Computed values

[transition-state theory on rev-vdW-DF2//r2SCAN+rVV10] amorphous HfF4, ligand transfer F* + BBr3 → Br* + BFBr2, which hands Br to a top Hf atom (originally bonded to 6 F), 1.39 nm² cell (remark: r2SCAN+rVV10 missed its lab check on barriers; one site of one small amorphous model): log10 of the rate of passing over the activation barrier in s⁻¹ per available site, gas reactant at 1 Torr, 150 °C = 1.9, log10 of the rate of passing over the activation barrier in s⁻¹ per available site, gas reactant at 1 Torr, 250 °C = 1.6, log10 of the rate of passing over the activation barrier in s⁻¹ per available site, gas reactant at 1 Torr, 350 °C = 1.4
[transition-state theory on RPBE//r2SCAN+rVV10] a-Si2N2O with coverages of 1.7 nm⁻² for NH2, 3.4 nm⁻² for OH and 3.4 nm⁻² for NH, etch step (*N)(*O)2SiF + HCl(g) → (*N)(*O)SiClF + *OH (HCl breaking the Si-O back bond), bond cleavage at the Si initially bound to F (1.59 Å), O (1.62 Å), O (1.62 Å) and N (1.70 Å), the broken bond being 1.62 Å long, 1.18 nm² cell (remark: r2SCAN+rVV10 missed its lab check on barriers; its edge-sharing tetrahedra may be unusually reactive; one patch of a glass that a learned potential made; one site of one small amorphous model; the surface is metastable, as it has a lower form): log₁₀[r(1 Torr, 25 °C)/s⁻¹] for reaction from the gas phase (r per free site) = -20.5, log₁₀[r(1 Torr, 250 °C)/s⁻¹] for reaction from the gas phase (r per free site) = -10.8, log₁₀[r(1 Torr, 600 °C)/s⁻¹] for reaction from the gas phase (r per free site) = -5.6
[transition-state theory on RPBE//r2SCAN+rVV10] amorphous HfO2 with 6.7 × 10¹⁴ OH groups/cm², reaction O-AlCl2* + H2O → O-AlCl(OH)* + HCl (co-reactant's ligand exchange; following O-H* + AlCl3 → O-AlCl2* + HCl; the grafted Al is bonded to one O and one OH of the surface), periodic cell with a 1.19 nm² cross section (remark: r2SCAN+rVV10 missed its lab check on barriers; a lower path may exist; one patch of a glass that a learned potential made; the barrier may be largely the molecule's release from another site): log10 of the pseudo-first-order rate constant (s⁻¹) for reaction of a free site with the gas at 1 Torr and 100 °C = -6.1, log10 of the pseudo-first-order rate constant (s⁻¹) for reaction of a free site with the gas at 1 Torr and 200 °C = -4.3, log10 of the pseudo-first-order rate constant (s⁻¹) for reaction of a free site with the gas at 1 Torr and 300 °C = -3.2, log10 of the pseudo-first-order rate constant (s⁻¹) for reaction of a free site with the gas at 1 Torr and 400 °C = -2.3
[transition-state theory on HSE06-D3(BJ)//r2SCAN+rVV10 with a ωB97M-V cluster correction] (101) surface of α-cristobalite SiO2 with 4.9 Q³ silanols per nm², reaction O-SiH3* + Me2NNH2 → O-SiH2(NHNMe2)* + H2 (co-reactant's ligand exchange; following O-H* + SiH3(NiPr2) → O-SiH3* + HNiPr2; the grafted Si is bonded to one O of the surface), periodic cell with a 1.63 nm² cross section (remark: r2SCAN+rVV10 missed its lab check on barriers): log10 of the pseudo-first-order rate constant (s⁻¹) for reaction of a free site with the gas at 1 Torr and 100 °C = -10.6, log10 of the pseudo-first-order rate constant (s⁻¹) for reaction of a free site with the gas at 1 Torr and 200 °C = -8.5, log10 of the pseudo-first-order rate constant (s⁻¹) for reaction of a free site with the gas at 1 Torr and 300 °C = -7.2, log10 of the pseudo-first-order rate constant (s⁻¹) for reaction of a free site with the gas at 1 Torr and 400 °C = -6.2, log10 surface reaction rate constant (s⁻¹, from the adsorbed state, 100 °C) = -9.7, log10 surface reaction rate constant (s⁻¹, from the adsorbed state, 200 °C) = -5.3
[transition-state theory on RPBE//r2SCAN+rVV10] Si(110) with a full layer of F, one on each top Si atom, etch step (*Si)SiF3 + Br(g) → *Si• + SiBrF3(g) (Br• breaking the last Si-Si back bond; once the site has reacted with 2 F2), lateral cell area of 1.25 nm² (remark: r2SCAN+rVV10 missed its lab check on barriers; a lower path may exist; semilocal DFT tends to lower or remove radicals' barriers; without the halogen atom's spin-orbit coupling): log10 of the rate of passing over the activation barrier in s⁻¹ per available site, gas reactant at 1 Torr, 25 °C = -5.7, log10 of the rate of passing over the activation barrier in s⁻¹ per available site, gas reactant at 1 Torr, 250 °C = -1.5, log10 of the rate of passing over the activation barrier in s⁻¹ per available site, gas reactant at 1 Torr, 600 °C = 0.8
[transition-state theory on ωB97M-V//r2SCAN+rVV10] pristine rutile TiO2(110), etch step *TiF + HF(g) → *TiF-F + H (on 1 O) (HF splitting its H-F bond; once the site has reacted with 1 HF), lateral cell area of 1.15 nm² (remark: not checked against measurements; a higher saddle may lie on the way; sensitive to the slab's thickness): log10 of the rate of passing over the activation barrier in s⁻¹ per available site, gas reactant at 1 Torr, 250 °C = 1.2, log10 of the rate of passing over the activation barrier in s⁻¹ per available site, gas reactant at 1 Torr, 600 °C = 1.8, log10 k_ads→TS (s⁻¹) at 25 °C, adsorbed state as reactant = -2.8, log10 k_ads→TS (s⁻¹) at 250 °C, adsorbed state as reactant = 4.1, log10 k_ads→TS (s⁻¹) at 600 °C, adsorbed state as reactant = 7.8
[transition-state theory on rev-vdW-DF2//r2SCAN+rVV10] GaP(110), otherwise clean, reaction AsH3(g) + Cl* → AsH2* + HCl(g) (exchange with a surface group; the molecule's H atom bonds to the surface group's Cl atom, and the rest of the molecule stays on the surface) at a surface Ga atom, with H bonded to a neighboring P, cell area 1.25 nm² (remark: not checked against measurements; the barrier may be largely the molecule's release from another site; the products lie above the transition state): log10 of the pseudo-first-order rate constant (s⁻¹) for reaction of a free site with the gas at 1 Torr and 400 °C = -1.3, log10 of the pseudo-first-order rate constant (s⁻¹) for reaction of a free site with the gas at 1 Torr and 550 °C = -0.6, log10 of the pseudo-first-order rate constant (s⁻¹) for reaction of a free site with the gas at 1 Torr and 700 °C = 0.0, log10 surface reaction rate constant (s⁻¹, from the adsorbed state, 400 °C) = 3.8, log10 surface reaction rate constant (s⁻¹, from the adsorbed state, 550 °C) = 5.5, log10 surface reaction rate constant (s⁻¹, from the adsorbed state, 700 °C) = 6.7
[transition-state theory on ωB97M-V//r2SCAN+rVV10] H/InN(0001), with the reaction site excluded from the H coverage, reaction NH3(g) + C2H5* → NH2* + C2H6(g) (exchange with a surface group; the molecule's H atom bonds to the surface group's C atom, and the rest of the molecule stays on the surface) at a surface In atom, three out of four top-layer atoms carry H, as does an In next to the site, 1.30 nm² simulation cell (remark: not checked against measurements): log10 of the gas-surface reaction rate in s⁻¹ per free site at a reactant gas pressure of 1 Torr and 550 °C = 2.3, log10 of the gas-surface reaction rate in s⁻¹ per free site at a reactant gas pressure of 1 Torr and 700 °C = 2.3, log10 k_ads→TS (k in s⁻¹) at 400 °C = 0.6, log10 k_ads→TS (k in s⁻¹) at 550 °C = 2.7, log10 k_ads→TS (k in s⁻¹) at 700 °C = 4.2
[transition-state theory on r2SCAN+rVV10] H-terminated Ge(100)-(2×1) with one H per dimer atom, reaction Ge-H* + AlMe3 → Ge-Me* + AlHMe2 (ligand's swap with surface hydrogen), 1.28 nm² slab cell (remark: not checked against measurements): log10 of the gas-surface reaction rate in s⁻¹ per free site at a reactant gas pressure of 1 Torr and 100 °C = -7.6, log10 of the gas-surface reaction rate in s⁻¹ per free site at a reactant gas pressure of 1 Torr and 200 °C = -6.2, log10 of the gas-surface reaction rate in s⁻¹ per free site at a reactant gas pressure of 1 Torr and 300 °C = -5.2, log10 of the gas-surface reaction rate in s⁻¹ per free site at a reactant gas pressure of 1 Torr and 400 °C = -4.5, log10 k_ads→TS (k in s⁻¹) at 100 °C = -1.8, log10 k_ads→TS (k in s⁻¹) at 200 °C = 1.1
[transition-state theory on r2SCAN+rVV10] clean ZnS(110) in the B3 (zinc-blende) structure, etch step *Zn + *SH + HBr(g) → *Zn-Br + H2S(g) (HBr turning SH into H2S; once the site has reacted with 1 HBr), lateral cell area of 1.22 nm² (remark: not checked against measurements; a higher saddle may lie on the way; a lower path may exist; the barrier may be largely the molecule's release from another site; the saddle may be that of another motion): log10 of the rate of passing over the activation barrier in s⁻¹ per available site, gas reactant at 1 Torr, 250 °C = -0.1, log10 of the rate of passing over the activation barrier in s⁻¹ per available site, gas reactant at 1 Torr, 600 °C = 1.3, log10 k_ads→TS (s⁻¹) at 25 °C, adsorbed state as reactant = -3.3, log10 k_ads→TS (s⁻¹) at 250 °C, adsorbed state as reactant = 3.9, log10 k_ads→TS (s⁻¹) at 600 °C, adsorbed state as reactant = 7.7
[transition-state theory on r2SCAN+rVV10] (111) surface of CaF2, ligand transfer F* + HCl → Cl* + HF, which hands Cl to a top Ca atom (originally bonded to 7 F), lateral cell area of 1.52 nm² (remark: this method missed its lab check on barriers; a higher saddle may lie on the way; the products lie above the transition state): log10 of the rate of passing over the activation barrier in s⁻¹ per available site, gas reactant at 1 Torr, 350 °C = 4.7, log10 k_ads→TS (s⁻¹) at 150 °C, adsorbed state as reactant = 10.8, log10 k_ads→TS (s⁻¹) at 250 °C, adsorbed state as reactant = 11.1, log10 k_ads→TS (s⁻¹) at 350 °C, adsorbed state as reactant = 11.3
[transition-state theory on rev-vdW-DF2//r2SCAN+rVV10] unpassivated clean AlSb(110) surface, reaction AsH3(g) → AsH2* + H* (dissociative adsorption; AsH2 goes to the Al atom and H to the Sb atom) at two bonded surface atoms (bare Al and bare Sb), 1.61 nm² slab cell (remark: r2SCAN+rVV10 missed its lab check on barriers; a higher saddle may lie on the way): log10 of the gas-surface reaction rate in s⁻¹ per free site at a reactant gas pressure of 1 Torr and 400 °C = 0.9, log10 of the gas-surface reaction rate in s⁻¹ per free site at a reactant gas pressure of 1 Torr and 550 °C = 1.3, log10 of the gas-surface reaction rate in s⁻¹ per free site at a reactant gas pressure of 1 Torr and 700 °C = 1.6, log10 k_ads→TS (k in s⁻¹) at 400 °C = 6.7, log10 k_ads→TS (k in s⁻¹) at 550 °C = 7.8, log10 k_ads→TS (k in s⁻¹) at 700 °C = 8.5